Task: estimate the r2SCAN result for Al diffusion along the fcc Ir Σ3[1-10](112) STGB (remark: this method missed its lab check).
Answer: segregation energy relative to the most stable site in bulk Ir (negative = favourable) -0.11 eV

Q: What does rev-vdW-DF2 give for the band of the O-H stretch of hydrogen-bonded OH bonded to two Hf (one mode per cell) at the reacting site before the step O-H* + GaEt3 → O-GaEt2* + C2H6 on hydroxylated (-111)-oriented monoclinic HfO2 surface with 2.3 × 10¹⁴ terminal and 2.3 × 10¹⁴ bridging OH per cm² (cell covering 1.3 square nanometres) (remark: not checked against measurements)?
A: The IR intensity per cell with the field normal to the surface is 38 km/mol.

Q: What does PBEsol on HSE06 geometries give for Fe on Ga's site next to In on Ga's site in wurtzite GaN [P63mc] (charge 0, spin 5/2, about Cs symmetry, nucleus: Ga with 4 N at 1.93 to 1.96 Å, 3.22 Å from the atom with the most spin, mean of 2 alike)?
A: The e²qQ/h for ⁶⁹Ga is -4.03 MHz and the net spin within the atom's Voronoi cell is 0.015 electrons.

Task: estimate the harmonic transition-state theory on RPBE//rev-vdW-DF2 result for CH3OH* dissociation to CH2OH* + H* on O/Ru(0001) with 5.9 O atoms/nm² (1.02 nm² of surface per periodic cell) (remark: the barrier may be too high, as the path starts above the reactants' lowest state; any barrier to entering the layer is left out).
Answer: log10 of the reactive sticking coefficient at 300 °C, neglecting site blocking by the layer -11.7

Task: estimate the HSE06 result for a regular Si-O bond in the near-interface region of SiO2 on the polar surfaces of GaN (1.3 Å into the amorphous SiO2 from interface 1, the Ga face, (0001), of GaN against SiO2, total charge 0, reaction: among the atoms of Si-O + HCl, a step that breaks O-H and forms O-H) (remark: one path at one site in one model; not checked against measurements).
Answer: initial-state energy relative to the isolated neutral site and gas-phase HCl -1.00 eV and final-state energy relative to the isolated neutral site and gas-phase HCl -1.20 eV

Task: estimate the PBEsol ΔSCF on r2SCAN+rVV10 geometries result for a C atom (in C9H24HfN3; bonded to 3 H and N; one of 3 alike) of the adsorbed product of the step Si-H* + Hf(NEtMe)4 → Si-Hf(NEtMe)3* + HNEtMe on Si0.5Ge0.5(100)-2×1 with 1 ML of H (one on every dimer atom) (surface coverage 0.82 nm⁻²) (remark: not checked against measurements; one random arrangement of the alloy; the product may have lower forms).
Answer: carbon 1s core-electron binding-energy shift relative to C bonded to 3 H and N in gaseous Hf(NEtMe)4, averaged over 4 such atoms -0.54 eV

Q: What does PBE0-D3(BJ)//ωB97X-D3(BJ) give for the gas-phase dissociative electron attachment e⁻ + Cu(OH)(iPr-amd) → Cu(OH)⁻ + iPr-amd (iPr-amd: N,N'-diisopropylacetamidinato) (remark: not checked against measurements)?
A: The thermochemical onset at 0 K is 1.88 eV.

Task: estimate the r2SCAN+rVV10 result for the etch step (*NH)2(*O)Si(OH) + HF(g) + H2O(g) → (*NH)2SiF(OH) + *OH + H2O(g) (HF breaking the Si-O back bond, with H2O as the proton's relay) on amorphous Si2N2O with 1.7 NH2, 3.4 OH and 3.4 NH per nm² (at the Si that starts bonded to O at 1.62, O at 1.66, N at 1.70 and N at 1.73 Å, whose 1.66 Å bond breaks, 1.18 nm² cell) (remark: one patch of a glass that a learned potential made; one site of one small amorphous model; the surface is metastable, as it has a lower form).
Answer: Si-F distance at the transition state (a bond that the reaction forms) 1.75 Å, O···H distance in the TS, shorter of the two bonds that form 0.99 Å, transition-state O-H distance, longer of the two bonds made 1.29 Å, scissile F–H bond length in the transition structure 1.61 Å, scissile O–H bond length in the transition structure 1.18 Å and scissile Si–O bond length in the transition structure 1.86 Å